At the PBE+D3(BJ) level, a sheet of LiC12 (space group P6/mmm) (2 layers) shows a density of states within about 0.2 eV of the Fermi energy of 0.141 states/eV per atom.

According to LDA, a (311)-oriented Ni surface (t_film = 9.5 Å) has a density of states within about 0.2 eV of the Fermi energy of 1.808 states/eV per atom, a spin polarisation in the vicinity of the Fermi level of -80.97 % and a maximum local spin moment of 0.755 Bohr magnetons.

At the PBEsol level, a (010)-oriented FeCoNi surface (space group Imm2) (t_film = 7.0 Å) shows a density of states within about 0.2 eV of the Fermi energy of 1.162 states/eV per atom, a spin polarisation in the vicinity of the Fermi level of -72.22 % and a maximum local spin moment of 2.837 Bohr magnetons.

According to PBEsol, a (001)-oriented Rh surface (t_film = 15.2 Å) has a density of states within about 0.2 eV of the Fermi energy of 1.455 states/eV per atom.

At the LDA level, Zr2SSe2Te (space group Pm) (remark: doubtful) shows a density of states within about 0.2 eV of the Fermi energy of 0.166 states/eV per atom.

At the r2SCAN level, a (100)-oriented Ni₂B surface (space group I4/mcm) (t_film = 4.9 Å) shows a density of states within about 0.2 eV of the Fermi energy of 0.578 states/eV per atom.

At the r2SCAN+D3(BJ) level, Cu (space group Fm-3m) shows a density of states within about 0.2 eV of the Fermi energy of 0.281 states/eV per atom and a mean magnitude of the group velocity on the Fermi surface of 11.56 10⁵ m/s.

At the LDA level, a (0001)-oriented LiHg₃ surface (space group P6₃/mmc) (t_film = 4.7 Å) shows a density of states within about 0.2 eV of the Fermi energy of 0.416 states/eV per atom.

At the PBEsol level, Sr₂N (space group R-3m) shows a density of states within about 0.2 eV of the Fermi energy of 0.330 states/eV per atom and a mean magnitude of the group velocity on the Fermi surface of 4.591 10⁵ m/s.

According to PBEsol, LaPtGe (space group I4₁md) has a density of states within about 0.2 eV of the Fermi energy of 0.638 states/eV per atom.

At the LDA level, a (11-20)-oriented hexagonal MoP surface (t_film = 6.4 Å) shows a density of states within about 0.2 eV of the Fermi energy of 0.754 states/eV per atom.

According to vdW-DF-C09, a (11-20)-oriented Nb₂CN surface (space group P3m1) (t_film = 8.3 Å) has a density of states within about 0.2 eV of the Fermi energy of 0.524 states/eV per atom.

At the PBEsol level, Ge₃Si₂C (space group Cm) shows a density of states within about 0.2 eV of the Fermi energy of 0.092 states/eV per atom.

At the rev-vdW-DF2 level, a (10-10)-oriented LiAuSn₂ surface (space group P-3m1) (t_film = 15.0 Å) shows a density of states within about 0.2 eV of the Fermi energy of 0.436 states/eV per atom.

At the r2SCAN level, a (110)-oriented RuRhAl₂ surface (space group P4/mmm) (t_film = 10.5 Å) (remark: doubtful) shows a density of states within about 0.2 eV of the Fermi energy of 0.528 states/eV per atom.

According to LDA (VWN), a slab model of the (111) surface of NiAg₃ (thickness: approx. 9 Å) (remark: doubtful) has a density of states within about 0.2 eV of the Fermi energy of 0.528 states/eV per atom.